We ran PBEsol+DMFT on NbWSiC3 in P3m1 and found that its long-time d-shell moment in the paramagnet (maximum over sites) is 0.055 μB, its max. instantaneous d moment is 1.620 μB and its quasiparticle mass enhancement is 1.032. When Ti2Ag5Au in Cmmm is calculated with PBEsol+DMFT, the long-time d-shell moment in the paramagnet (maximum over sites) is 0.901 μB, the max. instantaneous d moment is 1.855 μB and the quasiparticle mass enhancement is 1.724. When NiPtF6 in R-3 is calculated with PBEsol+DMFT, the long-time d-shell moment in the paramagnet (maximum over sites) is 1.908 μB and the max. instantaneous d moment is 1.935 μB. When MgTiAu4 in Cmmm is calculated with PBEsol+DMFT, the long-time d-shell moment in the paramagnet (maximum over sites) is 0.155 μB, the max. instantaneous d moment is 1.639 μB and the quasiparticle mass enhancement is 1.128. We ran PBEsol+DMFT on TaRh2Ga in I4/mmm and found that its long-time d-shell moment in the paramagnet (maximum over sites) is 0.040 μB, its max. instantaneous d moment is 1.226 μB and its quasiparticle mass enhancement is 1.057. We ran PBEsol+DMFT on Ni4InGe3 in Im-3m (lattice parameters set to Ni4AlGe3 values) and found that its long-time d-shell moment in the paramagnet (maximum over sites) is 0.035 μB, its max. instantaneous d moment is 0.932 μB and its quasiparticle mass enhancement is 1.140. We ran PBEsol+DMFT on Ru3Zn in P4/mmm and found that its long-time d-shell moment in the paramagnet (maximum over sites) is 0.212 μB, its max. instantaneous d moment is 1.597 μB and its quasiparticle mass enhancement is 1.263. When BaNi2Pb2O7 in I4/mmm (lattice parameters set to BaNi2Sn2O7 values) is calculated with PBEsol+DMFT, the long-time d-shell moment in the paramagnet (maximum over sites) is 1.875 μB and the max. instantaneous d moment is 1.909 μB. We ran PBEsol+DMFT on PdAg2I6 in P-31m and found that its long-time d-shell moment in the paramagnet (maximum over sites) is 0.038 μB, its max. instantaneous d moment is 0.778 μB and its quasiparticle mass enhancement is 1.011. When NbSn2 in I4/mmm is calculated with PBEsol+DMFT, the long-time d-shell moment in the paramagnet (maximum over sites) is 0.108 μB, the max. instantaneous d moment is 1.781 μB and the quasiparticle mass enhancement is 1.111. When Pb2CrSbO6 in C2/m is calculated with PBEsol+DMFT, the long-time d-shell moment in the paramagnet (maximum over sites) is 2.917 μB and the max. instantaneous d moment is 3.055 μB. We ran PBEsol+DMFT on RhPd in P-6m2 and found that its long-time d-shell moment in the paramagnet (maximum over sites) is 0.293 μB, its max. instantaneous d moment is 1.320 μB and its quasiparticle mass enhancement is 1.322. When K2AgRhF6 in Fm-3m is calculated with PBEsol+DMFT, the long-time d-shell moment in the paramagnet (maximum over sites) is 0.020 μB and the max. instantaneous d moment is 0.831 μB. When MnCoPtNi in Pmmm (-1.5% equibiaxial strain in (001)) is calculated with PBEsol+DMFT, the long-time d-shell moment in the paramagnet (maximum over sites) is 3.638 μB and the max. instantaneous d moment is 3.790 μB. We ran PBEsol+DMFT on orthorhombic SrCuO2 ([010]–[001] shear strain: +2.4%) and found that its long-time d-shell moment in the paramagnet (maximum over sites) is 0.794 μB and its max. instantaneous d moment is 0.922 μB. When Y4RuCu3 in P4/mmm is calculated with PBEsol+DMFT, the long-time d-shell moment in the paramagnet (maximum over sites) is 0.054 μB, the max. instantaneous d moment is 1.449 μB and the quasiparticle mass enhancement is 1.017. When FeCu3 in P4/mmm is calculated with PBEsol+DMFT, the long-time d-shell moment in the paramagnet (maximum over sites) is 2.482 μB and the max. instantaneous d moment is 2.649 μB. When Hf3MnP4 in P3m1 is calculated with PBEsol+DMFT, the long-time d-shell moment in the paramagnet (maximum over sites) is 0.570 μB, the max. instantaneous d moment is 1.915 μB and the quasiparticle mass enhancement is 1.328. When NaNiO2 in P2_1/c ([100]–[010] shear strain: +3%) is calculated with PBEsol+DMFT, the long-time d-shell moment in the paramagnet (maximum over sites) is 1.003 μB, the max. instantaneous d moment is 1.372 μB and the quasiparticle mass enhancement is 3.935. When CrAlS3 in Cmc21 is calculated with PBEsol+DMFT, the long-time d-shell moment in the paramagnet (maximum over sites) is 3.129 μB and the max. instantaneous d moment is 3.332 μB. We ran PBEsol+DMFT on Ti2WAl in P4/mmm and found that its long-time d-shell moment in the paramagnet (maximum over sites) is 0.071 μB, its max. instantaneous d moment is 1.613 μB and its quasiparticle mass enhancement is 1.093. When NbPtGa in F-43m is calculated with PBEsol+DMFT, the long-time d-shell moment in the paramagnet (maximum over sites) is 0.000 μB and the max. instantaneous d moment is 1.724 μB. When Ta3Cr in Pm-3n (lattice parameters set to Mo3Cr values) is calculated with PBEsol+DMFT, the long-time d-shell moment in the paramagnet (maximum over sites) is 0.738 μB, the max. instantaneous d moment is 2.117 μB and the quasiparticle mass enhancement is 1.392. When L10 NiFe in P4/mmm ([001]–[100] shear strain: +3.6%) is calculated with PBEsol+DMFT, the long-time d-shell moment in the paramagnet (maximum over sites) is 2.240 μB and the max. instantaneous d moment is 2.587 μB. We ran PBEsol+DMFT on V in Im-3m and found that its long-time d-shell moment in the paramagnet (maximum over sites) is 0.324 μB, its max. instantaneous d moment is 1.928 μB and its quasiparticle mass enhancement is 1.347. When RhPdO2 delafossite is calculated with PBEsol+DMFT, the long-time d-shell moment in the paramagnet (maximum over sites) is 0.085 μB, the max. instantaneous d moment is 1.032 μB and the quasiparticle mass enhancement is 1.268. We ran PBEsol+DMFT on CoNi3Cu2 in P2/m and found that its long-time d-shell moment in the paramagnet (maximum over sites) is 1.207 μB, its max. instantaneous d moment is 1.707 μB and its quasiparticle mass enhancement is 2.813. We ran PBEsol+DMFT on YScNi4Ga2 in P-6m2 and found that its long-time d-shell moment in the paramagnet (maximum over sites) is 0.047 μB, its max. instantaneous d moment is 0.990 μB and its quasiparticle mass enhancement is 1.153. When BaSrCrTaO6 in F-43m (P = 8 GPa) is calculated with PBEsol+DMFT (remark: not the ground state), the long-time d-shell moment in the paramagnet (maximum over sites) is 2.875 μB and the max. instantaneous d moment is 3.030 μB. We ran PBEsol+DMFT on MnNi3Ga2 in P-3m1 (-0.75% equibiaxial strain in (0001)) and found that its long-time d-shell moment in the paramagnet (maximum over sites) is 3.475 μB and its max. instantaneous d moment is 3.640 μB. We ran PBEsol+DMFT on YNi2Zn4 in I4/mmm and found that its long-time d-shell moment in the paramagnet (maximum over sites) is 0.096 μB, its max. instantaneous d moment is 0.969 μB and its quasiparticle mass enhancement is 1.300. When NbSn2S6 in R-3 is calculated with PBEsol+DMFT, the long-time d-shell moment in the paramagnet (maximum over sites) is 0.196 μB, the max. instantaneous d moment is 1.659 μB and the quasiparticle mass enhancement is 1.125.